At the LC-ωPBE-D3(BJ)/SMD//B3LYP-D4 with no outer waters and a literature proton hydration energy level, the aqueous equilibrium [Zn(C2O4)(H2O)4] ⇌ [Zn(C2O4)(OH)(H2O)2]⁻ + H2O + H⁺ (ligand, in any protonation state: oxalate) (remark: the same calculation in ωB97M-V/SMD missed its lab check; the method's mean absolute error on like measurements is 4.1 log units) shows a pKa at 25 °C of 9.6. At the ωB97M-V/SMD//B3LYP-D4 with 12 explicit outer waters level, the proton dissociation step [Co(NH₃)₅(H₂O)]^3+ <=> [Co(NH₃)₅(OH)]^2+ + H^+ in water (remark: this method missed its lab check; the method's mean absolute error on like measurements is 1.6 log units) shows a pKa at 25 °C of 3.9 and a standard Gibbs energy of reaction at 25 °C of 22.5 kJ/mol. According to PBEsol on r²SCAN+rVV10 geometries, rutile TiO2 with 2 Al for Ti and 1 O vacancy in 8 formula units (lowest arrangement found, (101) film clamped to the lattice of MoO2, space group P1, the ideal rutile cell's axes) (remark: not checked against measurements) has a mean Born effective charge of O along a of -2.25 e, a mean Born effective charge of O along b of -2.38 e and a mean Born effective charge of O along c of -2.98 e. According to RPBE//rev-vdW-DF2, CH₃CHCHC(ads) on TiSi₂(021) (C49 structure, Si termination, a < c < b) (remark: the same calculation in rev-vdW-DF2 missed its lab check) has a formation energy (against CH4(g) and H2(g)) of 4.77 eV.